With rVV10, we obtain for triclinic C6H6AlIO2 (P-1) (P = 0.5 GPa) a cell volume per atom of 11.8 Å^3/atom. Calculations on rhombohedral LuCr2AlO6 (R3) with HSE06 yield a cell volume per atom of 10.2 Å^3/atom. With WC, we obtain for tetragonal TiMn2Ga (P4/mmm) a cell volume per atom of 12.8 Å^3/atom. With r2SCAN, we obtain for MoInOF2 (P4/mmm) a cell volume per atom of 14.6 Å^3/atom.